DFT-HSE06 gives Cu3Sc2AlO6 in C2/m (remark: doubtful: it includes the strain energy of another functional's geometry) a ΔH_mix relative to CuAlO2 (R-3m) and CuScO2 (R-3m) of 32.61 meV per atom.